compound; symmetry; theory; remark; E_f [eV atom⁻¹]; expt.
GdHS; P6₃/mmc, no. 194; HSE06 hybrid DFT; -; -1.7; -
AgTlTe (silver thallium telluride); P4/nmm, no. 129; r2SCAN meta-GGA; -; -0.3; AgTlTe (Pnma): formation enthalpy = -63.6 kJ/mol, or -0.22 eV/atom (298 K, EMF)
CaPbSe2; R-3m; WC; doubtful: it includes the strain energy of another functional's geometry; -1.3; -
Zn6HgS6Se; R3m; DFT (PBEsol); -; -0.7; -
Zr2Ir3In2; R-3m; optB88-vdW; doubtful: it includes the strain energy of another functional's geometry; -0.6; -
Ba₄MgSe₅ (barium magnesium selenide); R-3m, no. 166; r2SCAN meta-GGA; -; -2.1; -
Zr2NbAg; P4/mmm; HSE06 hybrid DFT; doubtful: it includes the strain energy of another functional's geometry; 0.0; -
Hg₆MgS₂Se₅; R3m, no. 160; DFT-LDA; doubtful: it includes the strain energy of another functional's geometry; -0.3; -
Ba-Y compound Ba₃Y; P-6m2, no. 187; DFT-LDA; -; 0.1; -
HgMgP₄PbSn; I-4, no. 82; DFT (PBEsol); -; 0.0; -
ordered AgGaS₀.₅Se₁.₅; C2, no. 5; r2SCAN+rVV10; -; -0.6; -
Be₂CdZn₂Se₅ (beryllium cadmium zinc selenide); R3m, no. 160; DFT (PBEsol); -; -0.6; -
LaRhSn3; I4mm; HSE06 hybrid DFT; doubtful: it includes the strain energy of another functional's geometry; -0.8; -
As₄Ga₇P₂Sb; R3m, no. 160; HSE06 hybrid DFT; -; -0.4; -
AgLaCu; P4/nmm; MS0; -; -0.2; -
CsCdTlCl6; P312; rev-vdW-DF2; -; -1.3; -
AgF₆Se; Fm-3m, no. 225; MS1; -; -1.4; -
HfNb₃S₆ (hafnium niobium sulfide); R-3, no. 148; HSE06 hybrid DFT; -; -1.3; -
3R-Se₂W; -; rVV10; -; -0.5; Se2W (P63/mmc): formation enthalpy = -190.2 kJ/mol, or -0.6571 eV/atom (298.15 K, third-law evaluation of vapour pressures at 1173-1423 K, uncertainty 10 kJ/mol, Knudsen effusion)
YSc2In3Te6; C2/m; MS2; doubtful: it includes the strain energy of another functional's geometry; -0.9; -
ordered MgS₀.₈Te₀.₂; I-4m2, no. 119; TM; -; -1.3; -
Ni-Au-In compound NiAu₄In; P4/mmm, no. 123; DFT (PBEsol); -; 0.0; -
Hf-Ti-Au-Cu compound HfTiAuCu; P4mm, no. 99; DFT-LDA; -; -0.4; -
ordered Mo₀.₅W₀.₅F₅; P-1, no. 2; rVV10; -; -2.6; -